First-principles data

CHOH on the (0001) surface of ruthenium precovered with 3.9 oxygen atoms per nm², 1.02 nm² of surface per periodic cell
functional: r2SCAN+rVV10//rev-vdW-DF2
remark: the same calculation in rev-vdW-DF2 missed its lab check on clean surfaces; an adsorbed state may be short-lived
adsorption energy difference from the bare surface (positive if weaker): -0.02 eV